First-principles data

Formula  System  Theory  Remark  Result
gaseous MoFCl  name: chlorofluoromolybdenum  G0W0@ωB97X-D3(BJ)//ωB97X-D3(BJ)  not checked against measurements  binding energy of occupied level 7 (counted from the highest, with levels of like energy grouped) 12.7 eV; binding energy of occupied level 8 (counted from the highest, with levels of like energy grouped) 13.0 eV; binding energy of occupied level 9 (counted from the highest, with levels of like energy grouped) 14.5 eV; binding energy of occupied level 10 (counted from the highest, with levels of like energy grouped) 15.0 eV; binding energy of occupied level 11 (counted from the highest, with levels of like energy grouped) 15.4 eV; binding energy of occupied level 12 (counted from the highest, with levels of like energy grouped) 24.3 eV
gaseous P(SiH3)  name: (silyl)phosphorus  G0W0@ωB97X-D3(BJ)//ωB97X-D3(BJ)  not checked against measurements  binding energy of occupied level 7 (counted from the highest, with levels of like energy grouped) 17.3 eV; binding energy of occupied level 8 (counted from the highest, with levels of like energy grouped) 19.0 eV; binding energy of occupied level 9 (counted from the highest, with levels of like energy grouped) 20.2 eV
gaseous Ir(OAc)3  name: tris(acetato)iridium  G0W0@ωB97X-D3(BJ)//ωB97X-D3(BJ)  not checked against measurements  binding energy of occupied level 7 (counted from the highest, with levels of like energy grouped) 12.6 eV; binding energy of occupied level 8 (counted from the highest, with levels of like energy grouped) 13.2 eV; binding energy of occupied level 9 (counted from the highest, with levels of like energy grouped) 13.9 eV; binding energy of occupied level 10 (counted from the highest, with levels of like energy grouped) 14.3 eV; binding energy of occupied level 11 (counted from the highest, with levels of like energy grouped) 14.7 eV; binding energy of occupied level 12 (counted from the highest, with levels of like energy grouped) 16.0 eV
gaseous Si(NH2)(NMe2)  name: amido(dimethylamido)silicon  G0W0@ωB97X-D3(BJ)//ωB97X-D3(BJ)  -  binding energy of occupied level 7 (counted from the highest, with levels of like energy grouped) 15.0 eV; binding energy of occupied level 8 (counted from the highest, with levels of like energy grouped) 15.7 eV; binding energy of occupied level 9 (counted from the highest, with levels of like energy grouped) 15.7 eV; binding energy of occupied level 10 (counted from the highest, with levels of like energy grouped) 17.1 eV
gaseous ScCl3(CO)  name: carbonyltrichloroscandium  G0W0@ωB97X-D3(BJ)//ωB97X-D3(BJ)  not checked against measurements  binding energy of occupied level 7 (counted from the highest, with levels of like energy grouped) 21.5 eV; binding energy of occupied level 8 (counted from the highest, with levels of like energy grouped) 24.2 eV; binding energy of occupied level 9 (counted from the highest, with levels of like energy grouped) 37.7 eV
gaseous CH3CHFCH3  name: 2-fluoropropane  G0W0@ωB97X-D3(BJ)//ωB97X-D3(BJ)  -  binding energy of occupied level 7 (counted from the highest, with levels of like energy grouped) 16.2 eV; binding energy of occupied level 8 (counted from the highest, with levels of like energy grouped) 16.4 eV; binding energy of occupied level 9 (counted from the highest, with levels of like energy grouped) 17.5 eV
gaseous Hf(MeCp)2Me(OMe)  name: methoxo(methyl)bis(methylcyclopentadienyl)hafnium  G0W0@ωB97X-D3(BJ)//ωB97X-D3(BJ)  not checked against measurements  binding energy of occupied level 7 (counted from the highest, with levels of like energy grouped) 12.6 eV; binding energy of occupied level 8 (counted from the highest, with levels of like energy grouped) 12.8 eV; binding energy of occupied level 9 (counted from the highest, with levels of like energy grouped) 13.4 eV; binding energy of occupied level 10 (counted from the highest, with levels of like energy grouped) 13.6 eV; binding energy of occupied level 11 (counted from the highest, with levels of like energy grouped) 14.4 eV; binding energy of occupied level 12 (counted from the highest, with levels of like energy grouped) 14.6 eV
gaseous C2F6  name: hexafluoroethane  G0W0@ωB97X-D3(BJ)//ωB97X-D3(BJ)  not checked against measurements  binding energy of occupied level 7 (counted from the highest, with levels of like energy grouped) 21.0 eV; binding energy of occupied level 8 (counted from the highest, with levels of like energy grouped) 21.8 eV; binding energy of occupied level 9 (counted from the highest, with levels of like energy grouped) 22.3 eV; binding energy of occupied level 10 (counted from the highest, with levels of like energy grouped) 23.9 eV; binding energy of occupied level 11 (counted from the highest, with levels of like energy grouped) 26.5 eV; binding energy of occupied level 12 (counted from the highest, with levels of like energy grouped) 39.5 eV
gaseous Pb(OH)3  name: trihydroxolead  G0W0@ωB97X-D3(BJ)//ωB97X-D3(BJ)  not checked against measurements  binding energy of occupied level 7 (counted from the highest, with levels of like energy grouped) 13.9 eV; binding energy of occupied level 8 (counted from the highest, with levels of like energy grouped) 14.3 eV; binding energy of occupied level 9 (counted from the highest, with levels of like energy grouped) 15.9 eV; binding energy of occupied level 10 (counted from the highest, with levels of like energy grouped) 17.6 eV; binding energy of occupied level 11 (counted from the highest, with levels of like energy grouped) 18.0 eV; binding energy of occupied level 12 (counted from the highest, with levels of like energy grouped) 29.7 eV
gaseous SiBr(OMe)  name: bromo(methoxo)silicon  G0W0@ωB97X-D3(BJ)//ωB97X-D3(BJ)  not checked against measurements  binding energy of occupied level 7 (counted from the highest, with levels of like energy grouped) 23.3 eV; binding energy of occupied level 8 (counted from the highest, with levels of like energy grouped) 23.8 eV; binding energy of occupied level 9 (counted from the highest, with levels of like energy grouped) 31.9 eV
gaseous LaF2  name: lanthanum difluoride  G0W0@ωB97X-D3(BJ)//ωB97X-D3(BJ)  not checked against measurements  binding energy of occupied level 7 (counted from the highest, with levels of like energy grouped) 26.6 eV; binding energy of occupied level 8 (counted from the highest, with levels of like energy grouped) 34.6 eV
gaseous Ir(O2CH)  name: (formato)iridium  G0W0@ωB97X-D3(BJ)//ωB97X-D3(BJ)  not checked against measurements; a ground state's spin is unsure  binding energy of occupied level 7 (counted from the highest, with levels of like energy grouped) 10.2 eV; binding energy of occupied level 8 (counted from the highest, with levels of like energy grouped) 11.5 eV; binding energy of occupied level 9 (counted from the highest, with levels of like energy grouped) 11.9 eV; binding energy of occupied level 10 (counted from the highest, with levels of like energy grouped) 12.4 eV; binding energy of occupied level 11 (counted from the highest, with levels of like energy grouped) 12.7 eV; binding energy of occupied level 12 (counted from the highest, with levels of like energy grouped) 15.4 eV
gaseous WO2(NMe2)  name: (dimethylamido)dioxotungsten  G0W0@ωB97X-D3(BJ)//ωB97X-D3(BJ)  not checked against measurements  binding energy of occupied level 7 (counted from the highest, with levels of like energy grouped) 13.0 eV; binding energy of occupied level 8 (counted from the highest, with levels of like energy grouped) 13.2 eV; binding energy of occupied level 9 (counted from the highest, with levels of like energy grouped) 14.0 eV; binding energy of occupied level 10 (counted from the highest, with levels of like energy grouped) 14.3 eV; binding energy of occupied level 11 (counted from the highest, with levels of like energy grouped) 15.0 eV; binding energy of occupied level 12 (counted from the highest, with levels of like energy grouped) 16.4 eV
gaseous Pt(MeCp)Me2  name: dimethyl(methylcyclopentadienyl)platinum  G0W0@ωB97X-D3(BJ)//ωB97X-D3(BJ)  not checked against measurements  binding energy of occupied level 7 (counted from the highest, with levels of like energy grouped) 9.8 eV; binding energy of occupied level 8 (counted from the highest, with levels of like energy grouped) 10.6 eV; binding energy of occupied level 9 (counted from the highest, with levels of like energy grouped) 11.0 eV; binding energy of occupied level 10 (counted from the highest, with levels of like energy grouped) 11.8 eV; binding energy of occupied level 11 (counted from the highest, with levels of like energy grouped) 12.7 eV; binding energy of occupied level 12 (counted from the highest, with levels of like energy grouped) 12.9 eV
gaseous SnMe2F  name: fluorodimethyltin  G0W0@ωB97X-D3(BJ)//ωB97X-D3(BJ)  not checked against measurements  binding energy of occupied level 7 (counted from the highest, with levels of like energy grouped) 13.4 eV; binding energy of occupied level 8 (counted from the highest, with levels of like energy grouped) 14.5 eV; binding energy of occupied level 9 (counted from the highest, with levels of like energy grouped) 14.7 eV; binding energy of occupied level 10 (counted from the highest, with levels of like energy grouped) 15.7 eV; binding energy of occupied level 11 (counted from the highest, with levels of like energy grouped) 16.1 eV; binding energy of occupied level 12 (counted from the highest, with levels of like energy grouped) 22.5 eV
gaseous GeF(OH)2  name: fluorodihydroxogermanium  G0W0@ωB97X-D3(BJ)//ωB97X-D3(BJ)  not checked against measurements  binding energy of occupied level 7 (counted from the highest, with levels of like energy grouped) 14.5 eV; binding energy of occupied level 8 (counted from the highest, with levels of like energy grouped) 15.0 eV; binding energy of occupied level 9 (counted from the highest, with levels of like energy grouped) 15.2 eV; binding energy of occupied level 10 (counted from the highest, with levels of like energy grouped) 16.8 eV; binding energy of occupied level 11 (counted from the highest, with levels of like energy grouped) 16.9 eV; binding energy of occupied level 12 (counted from the highest, with levels of like energy grouped) 17.2 eV